Computed values

Task: estimate the BEEF-vdW result for LaSnSe (space group P4/nmm).
Answer: DOS within ~0.2 eV of EF 0.496 states/eV per atom